DFT results

PET-OMat-S (machine-learned potential) run on CdSnIBr₃ (No. 8) (remark: doubtful: it includes the strain energy of another functional's geometry) finished: formation enthalpy = -0.9 eV atom⁻¹
r2SCAN run on Sn₂SSe (No. 26), 2D sheet, 1 layer (remark: doubtful: it includes the strain energy of another functional's geometry) finished: formation enthalpy = -0.4 eV atom⁻¹
rev-vdW-DF2 run on Ag-Cu-Ni-Sn compound AgCuNiSn (No. 6) finished: DOS near EF (about ±0.4 eV) = 0.438 states/eV per atom
PBE run on dirubidium trisulfide (100) (No. 36), 15.1 Å film finished: ionization potential = 4.4 eV
PET-OMat-S (machine-learned potential) run on In₂Al₅Ga₃Sb₁₀ (indium aluminum gallium antimonide) (No. 6) finished: formation enthalpy = -0.1 eV atom⁻¹
PBEsol run on In₂AlSb₃ (indium aluminum antimonide) (No. 119), (100) surface, 4.5 Å film finished: nearest-neighbor distance averaged over all atoms = 2.714 Å, film thickness measured between the outermost atomic centers = 3.650 Å, separation of the closest pair of atoms = 2.625 Å
PBE run on Ni2ZnGa (P4/mmm), (110) surface, 10.1 Å film finished: calculated E_gap = 0.0 eV
RPBE run on bismuthyl chloride, 2D sheet finished: CBM depth below vacuum = 4.4 eV
PBE+D3 run on wurtzite zinc(II) sulfide (112̄0) (No. 186), 3.8 Å film finished: ionization potential = 6.3 eV [lab value: ZnS (phase not stated): ionisation energy = 7.5 eV (photothreshold)]
r2SCAN run on chromium metal, film with its surfaces parallel to the (111) planes, about 11 Å thick, with Mn for the outermost Cr finished: WF = 4.5 eV
MACE-MPA-0 (machine-learned potential) run on cubic trivanadium silicide, neutral vanadium-on-Si antisite defect, 32-atom cell, Si-rich finished: formation energy = 2.4 eV
LDA run on tetragonal zirconium trialuminide, neutral C interstitial, 40-atom cell finished: DOS near EF (about ±0.4 eV) = 0.286 states/eV per atom
GFN1-xTB (tight binding) run on B₁₂P₆As₃Bi₂Sb (No. 6) finished: cell volume per atom = 14 A^3/atom
PBE+D4 run on BAlN₂ (No. 156) finished: calculated E_gap = 4.2 eV
LDA run on nickel disilicide (111) (No. 225), 6.3 Å film finished: DOS near EF (about ±0.2 eV) = 0.453 states/eV per atom
PBEsol run on In₄GaTe₅ (indium gallium telluride) (No. 12) finished: formation enthalpy = -0.3 eV atom⁻¹
LDA run on La2ScAlO6 (R-3) finished: calculated E_gap = 4.4 eV
PBE run on monoclinic lanthanum orthotantalate, neutral O vacancy defect (site 3 of 4), 24-atom cell, from the pure elements finished: formation energy = 6.3 eV
PBEsol run on ZrHfN₂ (zirconium hafnium nitride) (No. 123), (110) surface, 6.8 Å film finished: nearest-neighbor distance averaged over all atoms = 2.201 Å, film thickness measured between the outermost atomic centers = 4.751 Å, separation of the closest pair of atoms = 2.122 Å
PBE run on calcium carbodiimide (No. 166), neutral Ca vacancy defect, 32-atom cell, from the pure elements finished: formation energy = 7.7 eV
PBE+D3(BJ) run on NbWS4 (P-6m2), neutral W interstitial, 24-atom cell (remark: doubtful: the average over energy may be far from the value at the Fermi level itself, and can even change the other way) finished: DOS near EF (about ±0.4 eV) = 0.314 states/eV per atom
vdW-DF-C09 run on PtSSe (No. 164), neutral H interstitial, 24-atom cell, from the pure elements (remark: doubtful: it includes the strain energy of another functional's geometry) finished: formation energy = 0.7 eV
optB88-vdW run on lithium gallium sulfide (110) (No. 122), 10.0 Å film (remark: doubtful: it includes the strain energy of another functional's geometry) finished: specific surface energy = 0.7 J/m^2
PBEsol run on Fe-Ni-In compound FeNi₆In (No. 123) finished: DOS near EF (about ±0.4 eV) = 0.839 states/eV per atom, near-EF spin polarization = -34.26 %, maximum site-projected spin moment = 2.764 μB
PBE run on Ba2LuNbO6 (Fm-3m) finished: cell length a = 8.447 Å
PBEsol run on Ag₂AlGaTe₄ (silver aluminum gallium telluride) (No. 82) finished: electron effective mass m* = 0.07 m_0
r2SCAN run on Sr2CaAsBr3 (P4/mmm) finished: transverse sound velocity vt of the polycrystalline aggregate = 2.416 km/s, θD from elastic constants = 247.5 K
r2SCAN run on Mg2SSe (R-3m), (11-20) surface, 3.8 Å film finished: calculated E_gap = 2.4 eV
PBEsol run on MgZnO₂ (magnesium zinc oxide) (No. 123) finished: cell length a = 3.004 Å, length of lattice vector c = 4.239 Å, density = 5.284 g cm⁻³, nearest-neighbor distance averaged over all atoms = 2.119 Å, average distance between Mg and its 6 nearest neighbours = 2.122 Å
PBEsol run on rock-salt nickel monoxide, substitutional F on the O site, 1 in 16 (remark: doubtful: the cells may be in different spin or electronic states, so their differences needn't come from the stated change) finished: DOS near EF (about ±0.4 eV) = 0.877 states/eV per atom, near-EF spin polarization = -21.76 %, total magnetization of the cell = 21.17 μB, maximum site-projected spin moment = 1.154 μB
r2SCAN run on Ti₂SiGe (No. 10), neutral Ge vacancy defect, 24-atom cell, from the pure elements (remark: doubtful: it includes the strain energy of another functional's geometry) finished: formation energy = 1.8 eV
HSE06@PBE run on In₂Al₃P₄As (100) (No. 44), 6.0 Å film finished: ionization potential = 5.9 eV